ordered CoGe$_{0.5}$Si$_{0.5}$(001) surface in #4, film thickness 4.5 Å
functional: PBEsol
surface energy: 2.2 J/m2

half-Heusler TiPtGe in F-43m, (110) surface, 10.6 Å film
functional: PBE+rVV10L
remark: doubtful: it includes the strain energy of another functional's geometry
surface energy: 2.1 J/m2

MnPdGe in P-62m, (10-10) surface, 4.1 Å film
functional: r2SCAN
remark: doubtful: it includes the strain energy of another functional's geometry
surface energy: 1.2 J/m2

rocksalt zirconium nitride(110) surface in #225, film thickness 6.4 Å
functional: PET-OMat-S (machine-learned potential)
surface energy: 2.3 J/m2

AlCu(001) surface in #59, film thickness 15.5 Å
functional: PBE+D3(BJ)
remark: doubtful: it includes the strain energy of another functional's geometry
surface energy: 1.9 J/m2

rhombohedral bismuth(0001) surface in #166, film thickness 15.3 Å
functional: PBE
remark: doubtful: it includes the strain energy of another functional's geometry
surface energy: 0.2 J/m2
experiment: Bi (phase not stated): mean surface energy = 0.501 J/m² (509 to 518 K)

ordered Ta$_{0.5}$Nb$_{0.5}$B(010) surface in #38, film thickness 8.2 Å
functional: PBEsol
surface energy: 4.4 J/m2

Si$_{2}$CGe(010) surface in #8, film thickness 5.1 Å
functional: RPBE
remark: doubtful: it includes the strain energy of another functional's geometry
surface energy: 1.0 J/m2

PdNiSi$_{2}$(010) surface in #11, film thickness 10.2 Å
functional: PBE
surface energy: 1.6 J/m2

ordered W$_{0.5}$Mo$_{0.5}$(100) surface in #12, film thickness 8.9 Å
functional: r2SCAN
surface energy: 3.3 J/m2

TiIrSi$_{2}$(100) surface in #11, film thickness 9.2 Å
functional: LDA
remark: doubtful: it includes the strain energy of another functional's geometry
surface energy: 1.3 J/m2

GaAlO$_{3}$(0001) surface in #148, film thickness 13.3 Å
functional: LDA
remark: doubtful: it includes the strain energy of another functional's geometry
surface energy: 1.3 J/m2

In$_{2}$AlAs$_{2}$Sb(010) surface in #44, film thickness 8.6 Å
functional: rSCAN
remark: doubtful: it includes the strain energy of another functional's geometry
surface energy: 0.6 J/m2

PdNiGe2 in Pmn21, (100) surface, 7.1 Å film
functional: PBEsol
remark: doubtful: it includes the strain energy of another functional's geometry
surface energy: 1.4 J/m2

orthorhombic platinum silicide(001) surface in #62, film thickness 8.9 Å
functional: PBEsol
surface energy: 1.7 J/m2

ordered Ga$_{0.5}$Al$_{0.5}$N(100) surface in #115, film thickness 4.7 Å
functional: SevenNet-0 (machine-learned potential)
surface energy: 1.9 J/m2

K4NaCl5 in I4/m, (001) surface, 6.1 Å film
functional: MACE-MPA-0 (machine-learned potential)
surface energy: 0.1 J/m2

copper chromium disulfide (CuCrS$_{2}$) in #160, (11-20) face, film thickness 5.2 Å
functional: r2SCAN
remark: doubtful: it includes the strain energy of another functional's geometry
surface energy: 0.8 J/m2

antifluorite sodium sulfide(111) surface in #225, film thickness 15.1 Å
functional: r2SCAN
surface energy: 0.3 J/m2

Fe$_{2}$Co$_{2}$PtNi(010) surface in #38, film thickness 5.5 Å
functional: PET-OMat-S (machine-learned potential)
surface energy: 2.3 J/m2

vanadium dioxide(R), (001) face, film thickness 4.3 Å
functional: r2SCAN
remark: doubtful: it includes the strain energy of another functional's geometry
surface energy: 1.8 J/m2

B2 ScAg in Pm-3m, (110) surface, 9.7 Å film
functional: MACE-MPA-0 (machine-learned potential)
surface energy: 1.1 J/m2

InBAs$_{2}$(11-20) surface in #160, film thickness 7.5 Å
functional: LDA
surface energy: 0.3 J/m2

TiWSi$_{4}$(110) surface in #22, film thickness 4.0 Å
functional: optB88-vdW
remark: doubtful: it includes the strain energy of another functional's geometry
surface energy: 2.2 J/m2